Simulation summary

Formula & Symmetry & System & Method & Remark & Result \\
\hline
ScInW2O8 (scandium indium tungsten oxide) & P-3m1 & (0001) slab, terminated by half a layer of In, with O beneath & r2SCAN+U & - & calculated Eg(surface) 3.64 eV \\
Ga2SbP & I-42d & Mg_Ga & r2SCAN with HSE06 band edges & - & E(-1/0) - E_VBM 0.03 eV; E_CBM - E(-1/0) 1.57 eV \\
CoSi3P3 & P21 & (102) surface, ending in Si over P & r2SCAN meta-GGA & - & position of filled surface states above the valence band edge 0.56 eV; energy of the lowest unoccupied surface state below the CBM 0.48 eV; directionally averaged tensile surface stress 0.2 N/m \\
cubic GaSb & - & Sn_Ga & DD-RSH-CAM & further charges may be stable & E(0/+1) - E_VBM 0.98 eV; E_CBM - E(0/+1) 0.00 eV \\
Bi2MgO4 (bismuth magnesium oxide) & C2/m & (001) slab, O-terminated, with Bi beneath, from the bulk band edges & r2SCAN meta-GGA & - & CBM depth below vacuum 2.97 eV \\
A-type La2O3 & - & (Zr_La–V_La) defect complex & HSE06 hybrid DFT & the host may rearrange around Zr_La–v_La(-4); Zr_La–v_La(-4) may not be converged & total spin moment for q = -4 0 Bohr magnetons \\
m-ZrO2 & - & (Si_Zr–Sr_Zr) defect complex & HSE06 hybrid DFT & - & metastable E(-2/-1) - E_VBM 1.31 eV; metastable E_CBM - E(-2/-1) 3.89 eV \\
stannite Cu2CdSnSe4 (101) & I-42m & terminated by half a layer of Cd, with Se beneath & r2SCAN meta-GGA & - & surface energy per unit area 0.51 J m⁻² \\
BaLaAgSe2S & Cmcm & Sr_Ag & HSE06 hybrid DFT & - & E(0/+1) - E_VBM 2.26 eV; E_CBM - E(0/+1) 0.05 eV \\
Mg3ZnTe4 (magnesium zinc telluride) & P-43m & V_Mg, at the defect's most favorable μ limit & r2SCAN+rVV10 with HSE06 band edges & further charges may be stable & energy of formation for net charge +4 with the electron chemical potential at the VBM 1.91 eV; energy of formation for net charge +3 with the electron chemical potential at the VBM 1.37 eV; energy of formation for net charge +2 with the electron chemical potential at the VBM 1.47 eV; energy of formation for net charge 0 with the electron chemical potential at the VBM 2.25 eV; energy of formation for net charge -1 with the electron chemical potential at the VBM 2.79 eV; energy of formation for net charge -2 with the electron chemical potential at the VBM 4.22 eV \\
Y3WO7 (yttrium tungsten oxide) & C2221 & (001) slab, terminated by 2 O, with YW beneath, from the bulk band edges & HSE06 hybrid DFT & - & valence band maximum below the vacuum level 4.38 eV \\
RbSnH (rubidium tin hydride) & P21/m & - & r2SCAN+rVV10 & - & electron affinity of the monolayer 1.64 eV; layer thickness d (between outermost atomic centres) 4.11 Å; interlayer d-spacing of the bulk 6.88 Å; minimum interatomic separation between neighbouring layers 3.96 Å \\
La2Zn2O5 & Pnma & F on O's site, site 8d at 0.21 0.52 0.29, in the growth that favours it most & r2SCAN with HSE06 band edges & - & defect formation enthalpy with the Fermi energy at midgap 0.72 eV \\
Cu0.254Al0.746 & Fm-3m & random alloy & r2SCAN meta-GGA & - & ΔE_mix -48.8 meV atom⁻¹; regular-solution coefficient of the mixing energy -0.257 eV per shared site; ρ_calc 4.12 g/cc; deviation from Vegard's law, (V − V_Vegard)/V_Vegard -0.4 % \\
TiGeTe6 & C2/m & self-trapped electron polaron & r2SCAN+rVV10 & no self-trapped carrier was found & EST 0.00 eV \\
BiSeBr & Pnma & (100) surface, ending in Se over Bi, from the bulk band edges & r2SCAN+rVV10 & - & CBM depth below vacuum 3.98 eV \\
CrH16C8O2Br2 (011) & P-1 & H-terminated, with 2 H, C, HC (out of H2C), HC, half a layer of H, C, H, O, H (out of H2C) and Br beneath & r2SCAN+rVV10 & - & on-site magnetic moment μ of the outermost Cr atoms 3.12 Bohr magnetons \\
Cu2Al2Te3Se & C2 & V_Se⁰, Se-rich limit & r2SCAN+rVV10 & - & unrelaxed defect formation energy 4.55 eV; total magnetic moment change ΔM 0.0 Bohr magnetons \\
SnGeO4 (100) & Cmmm & O-terminated, with SnGeO2 beneath & r2SCAN meta-GGA & - & surface energy per unit area 1.34 J m⁻² \\
zircon-type HfSiO4 & - & Mg_i, at the defect's most favorable μ limit & r2SCAN with HSE06 band edges & further charges may be stable & energy of formation for net charge +2 with the electron chemical potential at the VBM -5.29 eV \\
scheelite-type ScVO4 & I41/a & Sc_i, at the defect's most favorable μ limit & r2SCAN with HSE06 band edges & - & energy of formation for net charge +3 with the electron chemical potential at the VBM -3.33 eV; energy of formation for net charge +2 with the electron chemical potential at the VBM -1.33 eV; energy of formation for net charge +1 with the electron chemical potential at the VBM 1.45 eV; energy of formation for net charge 0 with the electron chemical potential at the VBM 4.28 eV \\
FeIn(AsO4)2 (110) & I-4m2 & terminated by 2 O, with InAs beneath, from the bulk band edges & HSE06 hybrid DFT & - & CBM depth below vacuum 5.29 eV \\
MnHfO3 (manganese hafnium oxide) & R-3 & (10-14) slab, O-terminated, with 2 O beneath & r2SCAN+U & - & on-site magnetic moment μ of the outermost Mn atoms 4.14 Bohr magnetons \\
(Al0.9375As0.0625)2O3 & R-3c & random solid solution & r2SCAN meta-GGA & The semilocal gap was 0.10 eV narrower at other k-points than at the end members' valleys, so the gap is too wide by about that & ΔE_mix 65.6 meV atom⁻¹; regular-solution coefficient of the mixing energy 2.800 eV per shared site; ρ_calc 4.11 g/cc; deviation from Vegard's law, (V − V_Vegard)/V_Vegard -3.6 % \\
Nb7Ni6 intermetallic & R-3m & (10-11) slab, Nb-terminated, with Ni beneath & r2SCAN meta-GGA & - & E_vac − EF 4.29 eV \\
defect chalcopyrite CdAl2Te4 & I-4 & Al vacancy, site 2b at 0 0 0.5 & r2SCAN+rVV10 with HSE06 band edges & further charges may be stable & no. of unpaired e⁻ (charge +3) 0.00; no. of unpaired e⁻ (charge +2) 1; no. of unpaired e⁻ (charge 0) 1; no. of unpaired e⁻ (charge -1) 2; no. of unpaired e⁻ (charge -2) 1; no. of unpaired e⁻ (charge -3) 0.00 \\
SrCuSb (strontium copper antimonide) & P63/mmc & Sr_i, at the defect's most favorable μ limit & r2SCAN+rVV10 with HSE06 band edges & further charges may be stable & energy of formation for net charge +2 with the electron chemical potential at the VBM 4.82 eV; energy of formation for net charge +1 with the electron chemical potential at the VBM 4.86 eV; energy of formation for net charge 0 with the electron chemical potential at the VBM 5.16 eV \\
2H-MoS2 & P63/mmc & (C_S–Nb_Mo) defect complex & HSE06 hybrid DFT & shallow levels aren't counted & highest stable charge state q_max -1 e; lowest stable charge state q_min -2 e \\
Mg2GeSe4 & Pnma & Se vacancy, site 8d at 0.17 0.52 0.25 & r2SCAN with HSE06 band edges & further charges may be stable & ZPL energy for electron capture by the +1 charge state 1.66 eV; relaxation energy E_rel (electron capture, initial charge +1) 0.90 eV; average vibrational quantum for electron capture by a centre of charge +1 25 meV; lower bound on the Huang–Rhys factor S for electron capture in charge state +1 36.4; classical CC-diagram barrier to nonradiative electron trapping by a defect of charge +1 0.16 eV; luminescence peak if a centre of charge +1 captures an electron radiatively 0.76 eV \\
AgBS2 & R3c & S_B, at the defect's most favorable μ limit & r2SCAN with HSE06 band edges & - & defect formation enthalpy with the Fermi energy at midgap 1.81 eV \\
In7AlP8 & F-43m & P on In's site, site 4a at 0 0 0 & r2SCAN+rVV10 with HSE06 band edges & further charges may be stable & zero-phonon line energy E_ZPL for capture of a hole by the defect with charge +1 0.98 eV; lattice reorganization energy λ (h⁺ capture, initial q = +1) 0.24 eV; mean phonon energy of the q → q + 1 hole-capture transition with q = +1 33 meV; lower limit of the Huang-Rhys parameter for hole capture at q = +1 7.3; classical barrier for nonradiative hole capture in charge state +1 0.58 eV; emission peak energy for radiative hole capture in charge state +1 0.74 eV \\
Sn3GeO8 (011) & Immm & terminated by 2 O, with SnGe beneath, from the bulk band edges & r2SCAN meta-GGA & - & valence band maximum below the vacuum level 8.27 eV \\